r2SCAN meta-GGA predicts that YZn2Ge (P4/mmm) has a formation enthalpy of -0.43 eV atom⁻¹.
PET-OMAD-S (machine-learned potential) predicts that monoclinic Ti₁₀CdIn (C2/m) (-3% strain along [100], no Poisson relaxation) (remark: doubtful: it relaxed to a cell whose proportions differ from the given one's by over 8%) has a wavenumber of the lowest-lying optical phonon at the Brillouin zone centre (negative if imaginary) of 78.93 1/cm.
DFT (PBEsol) predicts that monoclinic NaC₂Se₂ (C2/m) has a V/N of 24.4 Å³/atom.
r2SCAN meta-GGA gives BaHfP2O8 (P-3m1) a wavenumber of the lowest-lying optical phonon at the Brillouin zone centre (negative if imaginary) of -64.93 1/cm, a relative permittivity εr (electronic contribution, averaged over directions) of 2.853, a static refractive index n(0) averaged over directions of 1.689 and an optical birefringence (extraordinary minus ordinary) of 0.001.
DFT (PBEsol) predicts that Sr2GeN2F2 (P-3m1) has a wavenumber of the lowest-lying optical phonon at the Brillouin zone centre (negative if imaginary) of 67.44 1/cm, a relative permittivity εr (electronic contribution, averaged over directions) of 3.333 and a static refractive index n(0) averaged over directions of 1.826.
vdW-DF-cx predicts that Sc3AlN4 (R-3m) (+2% biaxial strain in the (0001) plane, other dimensions held) has a computed energy band gap of 0.20 eV.
rev-vdW-DF2 predicts that FeCo2Rh (I-4m2) (at 4 GPa) has a V/N of 11.4 Å³/atom.
rVV10 predicts that trigonal Ge₂S₂SeTe (P3m1) has a DOS within ~0.2 eV of EF of 0.415 states/eV per atom, a shear modulus (VRH average) of 9.45 GPa, a Young's modulus (Voigt–Reuss–Hill average) of 26.23 GPa, an elastic modulus C11 of 85.17 GPa, an elastic modulus C12 of 56.82 GPa and an elastic modulus C13 of 17.19 GPa.